First-principles data

At the r2SCAN+rVV10 on rev-vdW-DF2 geometries level, an ordered monolayer of the thiol C4H10S (R-SH → RS* + ½ H2, R = butyl) on bare Ru(10-10) (4.36 molecules per nm², 1 per cell) (remark: not checked against measurements) shows a reaction energy per molecule relative to the uncoated surface and gas-phase molecules (negative = favorable) of -2.80 eV and a Φ_bare of 4.84 eV.
At the rev-vdW-DF2 level, an ordered monolayer of the sulfonic acid C18H38O3S (R-SO3H → RSO3* + ½ H2, R = octadecyl) on bare RuAl(110) (3.19 molecules per nm², 2 per cell) (remark: not checked against measurements; r2SCAN+rVV10's magnetism here may be an artefact) shows a reaction energy per molecule relative to the uncoated surface and gas-phase molecules (negative = favorable) of -3.06 eV, a ΔE_rxn per unit area (vs uncoated surface + gas, negative if exothermic) of -9.8 eV/nm² and a Φ_bare of 4.96 eV.